Relaxed structures from a DFT study of Fe on Si's site at the C core of the basal 90° Shockley partial in SiC (P63mc)

They can include metastable forms and reference structures, such as a clean host or a free molecule. Learned potentials proposed many of the starting structures, and made any amorphous part.

The defect in the dipole's cell (C448FeSi447, charge -1, net moment 3 μB), relaxed in r2SCAN:
896
Lattice="19.5527 -20.1928 -1.5565 17.7566 20.1928 1.5522 0 0 12.3107" pbc="T T T"
C 8.896 -5.505 -0.062
C 17.578 -17.965 -0.013
Si 19.37 -17.341 -0.008
C 19.453 -15.448 -0.009
Si 15.938 -14.796 -0.01
Si 21.243 -14.822 -0.01
C 15.969 -12.907 -0.011
C 21.282 -12.918 -0.012
Si 14.205 -12.277 -0.012
Si 19.512 -12.287 -0.011
Si 24.852 -12.304 -0.019
C 14.205 -10.406 -0.013
C 19.521 -10.395 -0.011
C 24.864 -10.391 -0.014
Si 12.429 -9.794 -0.014
Si 17.742 -9.767 -0.011
Si 23.083 -9.752 -0.012
Si 28.433 -9.758 -0.016
C 12.414 -7.923 -0.02
C 17.722 -7.875 -0.011
C 23.076 -7.841 -0.01
C 28.443 -7.827 -0.009
Si 8.886 -7.35 -0.034
Si 14.174 -7.29 -0.014
Si 19.49 -7.241 -0.01
Si 24.858 -7.195 -0.008
Si 30.236 -7.204 -0.017
C 14.137 -5.419 -0.013
C 19.438 -5.351 -0.009
C 24.83 -5.283 -0.003
C 30.263 -5.286 -0.02
Si 10.651 -4.888 -0.027
Si 5.421 -4.802 -0.018
Si 15.876 -4.752 -0.009
Si 21.202 -4.705 -0.01
Si 32.085 -4.689 -0.011
Si 26.62 -4.616 0.031
C 10.677 -3.067 -0.028
C 5.509 -2.914 -0.011
C 15.78 -2.863 -0.003
C 21.087 -2.81 -0.012
C 32.166 -2.783 -0.016
Si 13.99 -2.261 0.001
Si 3.808 -2.231 0.015
Si 19.265 -2.198 -0.007
Si 24.641 -2.114 0.012
Si 30.378 -2.107 -0.028
C 13.774 -0.377 0.026
C 19.054 -0.313 -0.004
C 36.015 -0.303 -0.004
C 26.565 -2.682 0.092
C 4.074 -0.339 0.075
Si 11.939 0.194 0.064
Si 5.967 0.259 0.123
Si 27.168 0.537 0.371
Fe 9.295 0.158 1.095
C 8.108 -3.008 1.364
Si 25.077 0.535 1.403
C 8.865 2.18 1.442
C 20.23 -17.978 1.535
Si 22.039 -17.359 1.539
C 22.117 -15.462 1.531
C 16.805 -15.433 1.528
Si 18.584 -14.808 1.528
Si 23.919 -14.846 1.524
C 13.325 -12.885 1.528
C 18.622 -12.913 1.527
C 23.951 -12.932 1.523
Si 16.856 -12.283 1.527
Si 22.178 -12.292 1.526
C 11.549 -10.415 1.526
C 16.86 -10.401 1.527
C 22.19 -10.391 1.527
C 27.539 -10.402 1.523
Si 9.772 -9.808 1.524
Si 15.085 -9.78 1.527
Si 20.408 -9.761 1.528
Si 25.76 -9.75 1.525
C 9.766 -7.947 1.512
C 15.065 -7.9 1.525
C 20.392 -7.861 1.529
C 25.763 -7.827 1.53
Si 11.531 -7.328 1.524
Si 16.825 -7.259 1.528
Si 22.167 -7.223 1.529
Si 27.55 -7.185 1.535
C 11.514 -5.473 1.526
C 6.27 -5.447 1.517
C 16.775 -5.375 1.53
C 22.12 -5.329 1.53
C 27.558 -5.265 1.547
Si 8.047 -4.859 1.458
Si 13.251 -4.802 1.527
Si 18.527 -4.727 1.53
Si 23.892 -4.674 1.533
Si 29.387 -4.655 1.533
C 2.899 -2.866 1.543
C 13.187 -2.927 1.538
C 18.414 -2.835 1.532
C 23.776 -2.78 1.535
C 29.457 -2.757 1.533
Si 6.414 -2.339 1.528
Si 11.414 -2.348 1.518
Si 16.609 -2.219 1.539
Si 21.938 -2.174 1.532
Si 33.122 -2.173 1.528
C 21.691 -0.292 1.529
C 33.363 -0.281 1.501
Si 19.889 0.328 1.538
Si 35.165 0.336 1.525
Si 29.927 0.394 1.524
C 14.369 2.169 1.547
C 19.72 2.22 1.54
Si 10.671 2.708 1.516
Si 5.178 2.803 1.548
Si 16.138 2.815 1.543
Si 21.463 2.865 1.539
Si 31.857 2.893 1.544
C 10.673 4.65 1.531
C 5.244 4.706 1.538
C 16.059 4.708 1.541
C 21.392 4.749 1.544
C 31.92 4.778 1.543
Si 7.054 5.319 1.51
Si 12.448 5.302 1.538
Si 17.829 5.352 1.542
Si 28.424 5.457 1.548
C 7.073 7.242 1.528
C 12.438 7.223 1.54
C 17.794 7.249 1.543
C 23.116 7.283 1.547
C 28.424 7.32 1.543
Si 10.651 7.853 1.537
Si 16.007 7.865 1.542
Si 21.339 7.888 1.544
Si 26.649 7.915 1.548
C 10.657 9.775 1.542
C 16.006 9.763 1.544
C 21.329 9.766 1.543
C 26.643 9.774 1.538
Si 14.228 10.4 1.544
Si 19.559 10.397 1.544
Si 24.868 10.385 1.54
C 14.253 12.309 1.547
C 19.576 12.289 1.545
C 24.868 12.251 1.536
Si 16.043 12.93 1.547
Si 21.353 12.904 1.543
C 16.101 14.825 1.55
C 21.398 14.786 1.545
Si 27.663 -2.092 1.607
C 11.148 -0.522 1.575
C 1.353 -0.314 1.552
C 16.388 -0.335 1.555
Si 3.166 0.308 1.569
Si 14.555 0.274 1.577
C 3.349 2.2 1.553
C 30.082 2.288 1.559
C 24.908 2.386 1.551
Si 26.66 2.991 1.602
C 26.662 4.846 1.574
Si 23.143 5.404 1.551
Si 17.898 15.451 1.551
C 18.011 17.348 1.557
Si 16.263 17.995 1.553
C 28.156 -0.239 1.737
C 6.816 -0.5 1.773
C 8.295 -0.519 2.586
Si 8.839 -2.341 2.916
Si 8.885 -7.339 3.046
C 8.883 -5.483 3.022
Si 24.683 -2.118 3.044
C 24.409 -0.236 3
C 30.821 -0.249 3.015
Si 22.551 0.361 3.048
Si 7.925 2.749 2.969
C 7.937 4.673 3.043
C 17.574 -17.964 3.067
Si 19.366 -17.341 3.071
C 19.45 -15.447 3.068
Si 15.949 -14.783 3.068
Si 21.24 -14.821 3.068
C 15.976 -12.899 3.067
C 21.281 -12.918 3.065
Si 14.208 -12.28 3.068
Si 19.51 -12.287 3.067
Si 24.853 -12.304 3.06
C 14.207 -10.409 3.067
C 19.52 -10.396 3.067
C 24.865 -10.392 3.064
Si 12.432 -9.798 3.064
Si 17.741 -9.768 3.067
Si 23.084 -9.752 3.066
Si 28.433 -9.757 3.065
C 12.42 -7.933 3.059
C 17.721 -7.876 3.067
C 23.077 -7.841 3.068
C 28.443 -7.826 3.074
Si 14.175 -7.29 3.064
Si 19.489 -7.241 3.068
Si 24.859 -7.196 3.068
Si 30.237 -7.204 3.076
C 14.139 -5.418 3.065
C 19.436 -5.353 3.069
C 24.833 -5.286 3.069
C 30.265 -5.287 3.084
Si 5.423 -4.806 3.064
Si 10.624 -4.841 3.051
Si 15.875 -4.75 3.069
Si 21.199 -4.707 3.069
Si 32.091 -4.696 3.075
Si 26.623 -4.618 3.075
C 10.59 -2.963 3.059
C 5.515 -2.926 3.07
C 15.774 -2.858 3.076
C 21.081 -2.815 3.069
C 32.186 -2.801 3.079
C 26.573 -2.686 3.078
Si 13.978 -2.255 3.078
Si 3.803 -2.24 3.08
Si 19.262 -2.199 3.072
Si 30.416 -2.111 3.07
C 13.689 -0.376 3.131
C 3.992 -0.343 3.108
C 19.044 -0.316 3.07
C 36.005 -0.301 3.076
Si 0.51 0.323 3.094
Si 17.24 0.308 3.081
Si 32.566 0.36 3.053
C 6.055 2.149 3.077
C 11.632 2.096 3.076
C 17.063 2.202 3.078
C 22.351 2.247 3.08
C 32.71 2.254 3.077
C 27.525 2.376 3.149
Si 13.424 2.765 3.081
Si 18.817 2.842 3.076
Si 24.067 2.93 3.1
Si 34.485 2.87 3.077
Si 29.275 2.998 3.093
C 13.364 4.671 3.078
C 18.735 4.729 3.079
C 24.027 4.801 3.1
C 29.298 4.849 3.083
Si 9.749 5.278 3.062
Si 15.143 5.327 3.08
Si 20.494 5.373 3.082
Si 25.78 5.445 3.107
Si 31.069 5.434 3.082
C 9.755 7.214 3.075
C 15.116 7.234 3.081
C 20.46 7.262 3.082
C 25.768 7.31 3.091
Si 7.976 7.868 3.071
Si 13.327 7.856 3.08
Si 18.679 7.877 3.081
Si 23.992 7.905 3.086
Si 29.309 7.917 3.082
C 13.331 9.766 3.083
C 18.672 9.765 3.082
C 23.983 9.77 3.08
Si 11.552 10.419 3.081
Si 16.898 10.398 3.082
Si 22.213 10.394 3.081
C 11.57 12.345 3.085
C 16.922 12.298 3.085
C 22.222 12.275 3.081
Si 18.704 12.92 3.085
Si 23.997 12.877 3.074
Si 13.369 12.951 3.084
C 18.76 14.81 3.088
C 13.415 14.852 3.086
Si 20.548 15.433 3.086
Si 15.227 15.468 3.088
C 15.333 17.366 3.089
Si 18.922 17.982 3.096
Si 11.768 0.189 3.15
Si 5.794 0.259 3.153
Si 27.875 0.564 3.444
Si 8.341 0.236 4.33
C 8.069 -3.008 4.503
Si 29.97 0.539 4.473
C 8.778 2.102 4.514
C 20.228 -17.977 4.609
Si 22.035 -17.357 4.613
C 22.115 -15.46 4.606
C 16.803 -15.436 4.607
Si 18.583 -14.81 4.608
Si 23.916 -14.844 4.6
C 13.321 -12.892 4.607
C 18.622 -12.913 4.606
C 23.95 -12.931 4.599
Si 16.856 -12.283 4.607
Si 22.177 -12.292 4.604
C 11.549 -10.414 4.603
C 16.86 -10.4 4.606
C 22.19 -10.391 4.605
C 27.539 -10.402 4.601
Si 9.773 -9.809 4.599
Si 15.085 -9.778 4.605
Si 20.409 -9.76 4.605
Si 25.76 -9.749 4.604
C 9.767 -7.948 4.585
C 15.065 -7.897 4.604
C 20.394 -7.859 4.606
C 25.762 -7.825 4.608
Si 11.531 -7.327 4.59
Si 16.825 -7.258 4.606
Si 22.17 -7.221 4.607
Si 27.546 -7.176 4.613
C 6.263 -5.459 4.598
C 11.513 -5.468 4.584
C 16.775 -5.375 4.608
C 22.127 -5.323 4.607
C 27.536 -5.241 4.625
Si 8.029 -4.863 4.559
Si 13.251 -4.803 4.602
Si 18.527 -4.727 4.608
Si 23.904 -4.667 4.606
Si 29.341 -4.603 4.609
C 2.901 -2.861 4.62
C 13.188 -2.926 4.611
C 18.413 -2.835 4.611
C 23.81 -2.764 4.598
C 29.339 -2.629 4.606
Si 11.418 -2.373 4.622
Si 6.392 -2.288 4.613
Si 16.611 -2.219 4.613
Si 21.949 -2.172 4.601
Si 33.133 -2.174 4.61
C 1.366 -0.315 4.64
C 16.402 -0.334 4.619
C 21.692 -0.292 4.578
C 33.364 -0.282 4.607
Si 14.583 0.28 4.628
Si 19.889 0.328 4.599
Si 35.163 0.337 4.618
Si 25.117 0.388 4.599
C 3.362 2.194 4.638
C 14.386 2.175 4.615
C 19.716 2.22 4.614
C 24.955 2.285 4.632
C 30.14 2.39 4.622
Si 10.667 2.677 4.592
Si 5.197 2.791 4.633
Si 16.149 2.819 4.616
Si 21.457 2.865 4.616
Si 31.891 2.935 4.618
C 10.648 4.62 4.609
C 5.249 4.699 4.621
C 16.065 4.711 4.618
C 21.389 4.751 4.62
C 26.66 4.832 4.649
C 31.939 4.807 4.619
Si 7.058 5.311 4.594
Si 12.443 5.29 4.614
Si 17.832 5.354 4.618
Si 23.136 5.417 4.627
Si 28.424 5.446 4.631
C 7.075 7.238 4.609
C 12.432 7.215 4.617
C 17.796 7.25 4.62
C 23.112 7.291 4.624
C 28.424 7.313 4.623
Si 10.649 7.855 4.614
Si 16.009 7.867 4.619
Si 21.337 7.891 4.621
Si 26.65 7.914 4.627
C 10.657 9.776 4.619
C 16.006 9.764 4.62
C 21.328 9.768 4.62
C 26.643 9.772 4.616
Si 14.229 10.403 4.62
Si 19.558 10.398 4.621
Si 24.869 10.386 4.617
C 14.253 12.312 4.623
C 19.575 12.289 4.623
C 24.869 12.255 4.613
Si 16.043 12.931 4.623
Si 21.352 12.903 4.621
C 16.1 14.826 4.626
C 21.398 14.785 4.622
Si 17.898 15.453 4.627
C 18.01 17.351 4.633
Si 16.259 17.995 4.63
Si 27.38 -2.063 4.674
C 6.588 -0.39 4.709
Si 3.189 0.302 4.666
Si 26.666 2.972 4.676
C 11.017 -0.545 4.827
C 26.893 -0.232 4.799
C 9.485 -0.552 5.527
Si 8.979 -2.384 5.978
C 17.578 -17.965 6.143
Si 19.369 -17.342 6.148
C 19.452 -15.448 6.146
Si 15.938 -14.797 6.145
Si 21.241 -14.822 6.146
C 15.969 -12.907 6.144
C 21.281 -12.918 6.143
Si 14.205 -12.278 6.144
Si 19.511 -12.287 6.144
Si 24.851 -12.304 6.137
C 14.205 -10.406 6.143
C 19.52 -10.395 6.144
C 24.864 -10.392 6.142
Si 12.429 -9.794 6.142
Si 17.743 -9.766 6.144
Si 23.083 -9.752 6.144
Si 28.434 -9.756 6.14
C 12.414 -7.923 6.137
C 17.723 -7.875 6.144
C 23.076 -7.841 6.146
C 28.444 -7.826 6.147
Si 8.886 -7.352 6.122
Si 14.173 -7.286 6.143
Si 19.49 -7.241 6.145
Si 24.859 -7.195 6.147
Si 30.237 -7.204 6.139
C 8.893 -5.506 6.096
C 14.134 -5.411 6.145
C 19.439 -5.351 6.146
C 30.263 -5.286 6.135
Si 10.649 -4.889 6.136
Si 5.415 -4.807 6.135
Si 15.876 -4.75 6.147
Si 21.202 -4.705 6.145
Si 32.085 -4.689 6.144
C 10.658 -3.06 6.145
C 5.496 -2.924 6.137
C 21.088 -2.81 6.143
C 32.167 -2.783 6.14
Si 19.267 -2.198 6.147
Si 30.378 -2.107 6.127
C 19.056 -0.313 6.149
C 24.232 -0.26 6.103
C 30.644 -0.216 6.08
Si 22.487 0.351 6.128
Si 32.499 0.37 6.125
C 11.682 2.119 6.136
Si 7.948 2.735 6.096
Si 13.456 2.789 6.148
C 7.95 4.658 6.131
Si 9.755 5.283 6.144
Si 7.976 7.87 6.148
C 24.83 -5.283 6.152
Si 26.62 -4.616 6.186
C 15.778 -2.861 6.153
C 26.565 -2.682 6.247
Si 13.99 -2.257 6.154
Si 3.798 -2.234 6.168
Si 24.641 -2.114 6.167
C 13.785 -0.371 6.175
C 4.049 -0.341 6.23
C 36.015 -0.303 6.15
Si 11.986 0.223 6.21
Si 0.505 0.323 6.168
Si 17.239 0.309 6.159
C 6.091 2.151 6.189
C 17.062 2.202 6.158
C 22.342 2.246 6.151
C 32.698 2.256 6.156
C 27.513 2.354 6.227
Si 18.818 2.84 6.156
Si 24.061 2.934 6.154
Si 29.267 2.946 6.176
Si 34.481 2.867 6.159
C 13.376 4.686 6.154
C 18.736 4.728 6.158
C 24.024 4.803 6.159
C 29.291 4.818 6.169
Si 15.152 5.335 6.155
Si 20.495 5.372 6.16
Si 25.779 5.442 6.181
Si 31.062 5.423 6.16
C 9.756 7.215 6.152
C 15.12 7.239 6.158
C 20.461 7.262 6.16
C 25.767 7.309 6.167
Si 13.33 7.857 6.155
Si 18.68 7.878 6.159
Si 23.992 7.904 6.163
Si 29.309 7.918 6.16
C 13.333 9.765 6.158
C 18.672 9.765 6.16
C 23.983 9.77 6.158
Si 11.555 10.415 6.159
Si 16.898 10.398 6.16
Si 22.211 10.392 6.159
C 11.576 12.334 6.163
C 16.921 12.298 6.162
C 22.22 12.272 6.159
Si 13.371 12.948 6.164
Si 18.703 12.92 6.162
Si 23.995 12.87 6.153
C 13.421 14.849 6.168
C 18.759 14.811 6.164
Si 20.548 15.435 6.163
Si 15.23 15.466 6.167
C 15.34 17.365 6.17
Si 18.922 17.982 6.174
Si 5.923 0.252 6.288
Si 27.168 0.537 6.527
Si 9.413 0.207 7.353
C 8.078 -3.023 7.526
Si 8.036 -4.87 7.617
Si 25.076 0.535 7.559
C 8.965 2.104 7.57
C 20.229 -17.979 7.69
Si 22.038 -17.36 7.694
C 22.115 -15.462 7.686
C 16.805 -15.433 7.683
Si 18.583 -14.808 7.683
Si 23.917 -14.846 7.679
C 13.325 -12.886 7.683
C 18.622 -12.912 7.683
C 23.95 -12.932 7.677
Si 16.856 -12.283 7.682
Si 22.177 -12.292 7.681
C 11.549 -10.415 7.681
C 16.86 -10.401 7.682
C 22.19 -10.391 7.682
C 27.54 -10.401 7.678
Si 9.772 -9.808 7.679
Si 15.085 -9.78 7.681
Si 20.408 -9.761 7.683
Si 25.76 -9.75 7.681
C 9.767 -7.945 7.668
C 15.066 -7.899 7.679
C 20.392 -7.861 7.684
C 25.763 -7.827 7.685
Si 11.532 -7.327 7.681
Si 16.826 -7.258 7.682
Si 22.168 -7.223 7.684
Si 27.55 -7.185 7.69
C 6.261 -5.454 7.673
C 11.513 -5.469 7.683
C 16.777 -5.375 7.684
C 22.12 -5.329 7.686
C 27.559 -5.264 7.702
Si 13.245 -4.79 7.683
Si 18.529 -4.727 7.685
Si 23.893 -4.674 7.688
Si 29.387 -4.654 7.688
C 2.895 -2.868 7.699
C 13.174 -2.902 7.693
C 18.417 -2.834 7.686
C 23.776 -2.78 7.69
C 29.457 -2.757 7.689
Si 6.379 -2.353 7.681
Si 11.4 -2.313 7.677
Si 16.614 -2.218 7.691
Si 21.938 -2.174 7.687
Si 33.122 -2.173 7.683
C 11.164 -0.424 7.736
C 1.347 -0.315 7.71
C 16.398 -0.333 7.706
C 21.691 -0.292 7.684
C 33.363 -0.281 7.657
Si 3.155 0.306 7.729
Si 14.576 0.281 7.728
Si 19.889 0.328 7.693
Si 35.166 0.336 7.681
Si 29.927 0.394 7.68
C 3.349 2.199 7.71
C 14.378 2.176 7.701
C 19.72 2.22 7.695
C 30.082 2.287 7.714
C 24.908 2.387 7.706
Si 5.18 2.803 7.704
Si 10.75 2.755 7.67
Si 16.146 2.819 7.698
Si 21.463 2.865 7.694
Si 31.857 2.893 7.7
C 5.243 4.706 7.694
C 10.684 4.662 7.686
C 16.063 4.711 7.696
C 21.392 4.75 7.7
C 26.662 4.846 7.729
C 31.92 4.778 7.699
Si 7.053 5.316 7.666
Si 12.464 5.313 7.694
Si 17.832 5.354 7.697
Si 23.142 5.404 7.706
Si 28.424 5.457 7.704
C 7.074 7.24 7.683
C 12.441 7.227 7.695
C 17.795 7.25 7.698
C 23.116 7.283 7.703
C 28.424 7.32 7.698
Si 10.652 7.854 7.693
Si 16.009 7.868 7.698
Si 21.339 7.888 7.7
Si 26.649 7.915 7.704
C 10.658 9.776 7.697
C 16.006 9.764 7.699
C 21.329 9.766 7.698
C 26.643 9.775 7.694
Si 14.229 10.401 7.699
Si 19.558 10.397 7.699
Si 24.867 10.385 7.696
C 14.254 12.309 7.702
C 19.574 12.288 7.7
C 24.867 12.251 7.691
Si 16.043 12.93 7.702
Si 21.351 12.902 7.698
C 16.101 14.825 7.705
C 21.394 14.783 7.699
Si 17.898 15.451 7.705
C 18.012 17.348 7.711
Si 16.263 17.995 7.708
Si 27.663 -2.092 7.763
Si 26.66 2.991 7.757
C 6.737 -0.515 7.903
C 28.156 -0.239 7.892
C 8.258 -0.514 8.598
Si 8.814 -2.339 9.074
Si 7.939 2.728 9.132
C 17.574 -17.964 9.222
Si 19.366 -17.34 9.226
C 19.45 -15.447 9.223
Si 15.949 -14.783 9.223
Si 21.24 -14.82 9.223
C 15.976 -12.899 9.223
C 21.28 -12.918 9.221
Si 14.208 -12.28 9.223
Si 19.51 -12.287 9.222
Si 24.853 -12.305 9.213
C 14.207 -10.409 9.221
C 19.52 -10.396 9.222
C 24.865 -10.392 9.219
Si 12.432 -9.798 9.219
Si 17.742 -9.768 9.222
Si 23.084 -9.753 9.221
Si 28.433 -9.757 9.22
C 12.421 -7.933 9.213
C 17.721 -7.876 9.222
C 23.077 -7.841 9.223
C 28.443 -7.826 9.229
Si 8.885 -7.338 9.202
Si 14.176 -7.289 9.216
Si 19.489 -7.242 9.223
Si 24.859 -7.196 9.224
Si 30.237 -7.204 9.231
C 8.882 -5.481 9.178
C 14.14 -5.415 9.214
C 19.437 -5.353 9.225
C 24.833 -5.286 9.224
C 30.265 -5.287 9.24
Si 5.417 -4.812 9.223
Si 10.621 -4.832 9.202
Si 15.878 -4.75 9.223
Si 21.2 -4.707 9.224
Si 32.091 -4.696 9.23
Si 26.623 -4.618 9.231
C 5.504 -2.935 9.232
C 10.579 -2.943 9.204
C 15.781 -2.858 9.227
C 21.081 -2.815 9.225
C 32.186 -2.801 9.235
C 26.573 -2.686 9.234
Si 13.991 -2.253 9.234
Si 3.795 -2.243 9.24
Si 19.263 -2.199 9.227
Si 24.682 -2.118 9.199
Si 30.416 -2.111 9.226
C 19.045 -0.316 9.226
C 36.004 -0.302 9.233
C 24.408 -0.236 9.156
C 30.821 -0.249 9.17
Si 17.242 0.309 9.239
Si 22.55 0.361 9.203
Si 32.566 0.36 9.208
C 6.064 2.137 9.225
C 11.66 2.114 9.238
C 17.063 2.203 9.236
C 22.35 2.247 9.236
C 32.71 2.254 9.232
Si 13.444 2.777 9.243
Si 18.817 2.842 9.233
Si 34.485 2.87 9.233
Si 29.275 2.998 9.249
C 7.947 4.654 9.181
C 13.372 4.68 9.235
C 18.736 4.73 9.235
C 29.298 4.849 9.238
Si 9.754 5.279 9.222
Si 15.15 5.332 9.237
Si 20.495 5.373 9.237
Si 31.069 5.434 9.237
C 9.755 7.212 9.23
C 15.119 7.238 9.237
C 20.46 7.262 9.238
C 25.767 7.31 9.246
Si 7.976 7.869 9.225
Si 13.329 7.858 9.237
Si 18.679 7.877 9.237
Si 23.992 7.904 9.241
Si 29.309 7.917 9.238
C 13.331 9.767 9.238
C 18.672 9.765 9.238
C 23.983 9.77 9.235
Si 11.553 10.42 9.237
Si 16.898 10.398 9.238
Si 22.211 10.392 9.237
C 11.57 12.346 9.24
C 16.921 12.297 9.24
C 22.219 12.272 9.236
Si 18.703 12.919 9.24
Si 23.994 12.872 9.23
Si 13.369 12.951 9.24
C 18.758 14.809 9.243
C 13.415 14.852 9.241
Si 20.546 15.431 9.242
Si 15.227 15.467 9.243
C 15.333 17.366 9.245
C 13.723 -0.371 9.279
C 3.98 -0.345 9.271
Si 5.779 0.243 9.307
Si 11.855 0.206 9.321
Si 0.508 0.322 9.252
C 27.525 2.376 9.304
Si 24.067 2.93 9.256
C 24.027 4.801 9.256
Si 25.779 5.444 9.263
Si 18.919 17.981 9.252
Si 27.875 0.564 9.599
Si 8.371 0.22 10.416
Si 29.97 0.539 10.628
C 9.768 -7.947 10.74
Si 11.531 -7.326 10.743
C 11.515 -5.467 10.732
Si 8.028 -4.86 10.716
C 8.066 -3.007 10.66
C 21.692 -0.292 10.734
C 8.784 2.099 10.662
Si 7.058 5.308 10.742
C 20.229 -17.976 10.764
Si 22.037 -17.356 10.768
C 22.116 -15.46 10.76
C 16.803 -15.435 10.762
Si 18.583 -14.81 10.763
Si 23.918 -14.845 10.753
C 13.321 -12.892 10.762
C 18.622 -12.913 10.762
C 23.951 -12.932 10.753
Si 16.856 -12.283 10.762
Si 22.178 -12.292 10.758
C 11.549 -10.414 10.758
C 16.86 -10.4 10.762
C 22.19 -10.391 10.76
C 27.538 -10.403 10.755
Si 9.773 -9.809 10.754
Si 15.085 -9.778 10.759
Si 20.409 -9.76 10.761
Si 25.76 -9.75 10.759
C 15.065 -7.897 10.757
C 20.394 -7.859 10.762
C 25.761 -7.825 10.763
Si 16.825 -7.258 10.76
Si 22.17 -7.221 10.762
Si 27.545 -7.176 10.769
C 6.263 -5.46 10.755
C 16.775 -5.375 10.762
C 22.127 -5.323 10.763
C 27.536 -5.241 10.781
Si 13.257 -4.808 10.755
Si 18.527 -4.727 10.764
Si 23.904 -4.667 10.762
Si 29.341 -4.603 10.765
C 2.901 -2.862 10.781
C 13.206 -2.936 10.758
C 18.414 -2.835 10.766
C 23.81 -2.764 10.754
C 29.339 -2.629 10.761
Si 11.444 -2.377 10.761
Si 6.396 -2.293 10.769
Si 16.612 -2.219 10.77
Si 21.949 -2.172 10.757
Si 33.132 -2.174 10.765
Si 27.38 -2.063 10.829
C 6.623 -0.399 10.846
C 1.366 -0.315 10.799
C 16.404 -0.335 10.777
C 33.363 -0.282 10.763
Si 3.19 0.302 10.827
Si 14.586 0.279 10.797
Si 19.888 0.327 10.756
Si 35.163 0.337 10.774
Si 25.117 0.388 10.755
C 3.362 2.194 10.79
C 14.385 2.174 10.78
C 19.715 2.22 10.771
C 24.955 2.285 10.787
C 30.14 2.39 10.777
Si 10.669 2.673 10.757
Si 5.198 2.787 10.785
Si 16.147 2.819 10.777
Si 21.456 2.865 10.772
Si 31.891 2.935 10.774
Si 26.666 2.972 10.831
C 10.648 4.618 10.765
C 5.25 4.695 10.77
C 16.065 4.711 10.775
C 21.389 4.751 10.776
C 26.66 4.832 10.805
C 31.939 4.807 10.775
Si 12.442 5.289 10.772
Si 17.832 5.354 10.775
Si 23.136 5.417 10.782
Si 28.424 5.446 10.787
C 7.074 7.236 10.756
C 12.432 7.214 10.773
C 17.796 7.25 10.776
C 23.112 7.29 10.78
C 28.424 7.313 10.779
Si 10.649 7.854 10.771
Si 16.009 7.867 10.776
Si 21.337 7.891 10.777
Si 26.65 7.914 10.782
C 10.657 9.776 10.774
C 16.006 9.764 10.777
C 21.327 9.768 10.776
C 26.643 9.773 10.772
Si 14.229 10.403 10.777
Si 19.557 10.397 10.777
Si 24.869 10.386 10.773
C 14.253 12.312 10.779
C 19.574 12.287 10.778
C 24.869 12.255 10.768
Si 16.043 12.93 10.779
Si 21.35 12.901 10.777
C 16.1 14.825 10.782
C 21.394 14.782 10.778
Si 17.898 15.452 10.783
C 18.01 17.351 10.79
Si 16.259 17.995 10.787
C 11.099 -0.552 10.911
C 26.892 -0.232 10.954
C 9.594 -0.588 11.472
Si 9.019 -2.332 12.109
C 30.644 -0.216 12.235
C 24.232 -0.26 12.258
Si 0.505 0.324 12.325
Si 17.235 0.307 12.32
Si 22.487 0.351 12.284
Si 32.499 0.371 12.281
C 11.653 2.1 12.302
C 6.082 2.152 12.337
C 17.061 2.201 12.316
C 22.342 2.246 12.306
C 32.698 2.256 12.311
Si 7.934 2.74 12.266
Si 13.433 2.776 12.311
Si 18.816 2.839 12.313
Si 24.061 2.934 12.31
Si 29.267 2.946 12.331
Si 34.481 2.867 12.314
C 7.941 4.673 12.271
C 13.368 4.678 12.311
C 18.735 4.727 12.314
C 24.024 4.803 12.314
C 29.291 4.818 12.324
Si 9.749 5.278 12.303
Si 15.146 5.329 12.312
Si 20.495 5.372 12.316
Si 25.779 5.442 12.336
Si 31.062 5.423 12.315
C 9.755 7.215 12.307
C 15.118 7.235 12.313
C 20.46 7.262 12.316
C 25.767 7.308 12.323
Si 7.976 7.866 12.301
Si 13.328 7.855 12.312
Si 18.679 7.877 12.316
Si 23.992 7.904 12.318
Si 29.309 7.918 12.315
C 13.333 9.764 12.314
C 18.672 9.765 12.316
C 23.983 9.77 12.313
Si 11.555 10.414 12.314
Si 16.898 10.398 12.316
Si 22.212 10.392 12.314
C 11.576 12.334 12.318
C 16.921 12.298 12.318
C 22.22 12.271 12.314
Si 13.371 12.948 12.32
Si 18.703 12.92 12.318
Si 23.995 12.87 12.309
C 13.421 14.849 12.323
C 18.759 14.811 12.321
Si 20.548 15.434 12.321
Si 15.23 15.466 12.322
C 15.339 17.365 12.326
Si 18.923 17.982 12.333
C 27.513 2.354 12.383
